First-principles data

Task: estimate the PBE+D3(BJ) result for InGaS2 (P-6m2) (-2.4% uniaxial strain along [0001]).
Answer: ΔE vs. the undeformed cell 1.888 meV/atom and tension-positive uniaxial stress -1.030 GPa

Q: What does rigid-ion Morse (force field) give for orthorhombic GeSi<sub>3</sub>O<sub>8</sub> (Pmmm) ([001]–[100] shear strain: +2.25%)?
A: The ΔE vs. the undeformed cell is 1.469 meV/atom and the shear stress τ is 2.440 GPa.

Q: What does PBEsol give for tetragonal In<sub>5</sub>P<sub>4</sub>Sb (I-4m2) (uniaxial strain ∥ [100]: -2%)?
A: The ΔE vs. the undeformed cell is 2.741 meV/atom and the tension-positive uniaxial stress is -1.630 GPa.

Task: estimate the MACE-MPA-0 (machine-learned potential) result for cubic K<sub>3</sub>CoF<sub>6</sub> (Fm-3m) (biaxially strained by +3% in the (001) plane).
Answer: ΔE vs. the undeformed cell 5.471 meV/atom and avg. in-plane stress (+ = tension) 1.409 GPa

Q: What does PBE give for rhombohedral Y<sub>2</sub>Sc<sub>4</sub>InN<sub>7</sub> (R3m) (biaxially strained by +3% in the (11-20) plane)?
A: The ΔE vs. the undeformed cell is 26.12 meV/atom and the avg. in-plane stress (+ = tension) is 10.65 GPa.

Task: estimate the LDA result for orthorhombic GaAl<sub>4</sub>As<sub>5</sub> (Imm2) (uniaxial strain ∥ [001]: -0.5%).
Answer: ΔE vs. the undeformed cell 0.138 meV/atom and tension-positive uniaxial stress -0.373 GPa

Task: estimate the optB88-vdW result for monoclinic WMo<sub>2</sub>S<sub>6</sub> (Cm) (uniaxial strain ∥ [010]: +1.5%).
Answer: ΔE vs. the undeformed cell 2.531 meV/atom and tension-positive uniaxial stress 2.892 GPa

Task: estimate the MACE-MPA-0 (machine-learned potential) result for trigonal Ta<sub>2</sub>Mo<sub>4</sub>CN<sub>5</sub> (P3m1) ((0001)-plane biaxial strain: +2%, cell clamped out of plane).
Answer: ΔE vs. the undeformed cell 19.07 meV/atom and avg. in-plane stress (+ = tension) 13.64 GPa